Computed values

1. initially clean asymmetric-dimer Ge(100)-p(2×2) with O added to a coverage of 3.1 × 10¹⁴ atoms/cm², recoil ejection of O from the surface, 1.28 nm² slab at 0 K, O launched at 7.963 eV along the outward normal from 0.13 Å below the top atom, 2 bonds to substrate Ge, single run: r2SCAN molecular dynamics normal kinetic energy of the O atom at 5.55 fs 7.46 eV, normal kinetic energy of the O atom at 11.51 fs 5.73 eV, normal kinetic energy of the O atom at 17.35 fs 3.79 eV, normal kinetic energy of the O atom at 26.32 fs 2.19 eV, normal kinetic energy of the O atom at 37.54 fs 1.47 eV, normal kinetic energy of the O atom at 50.85 fs 0.95 eV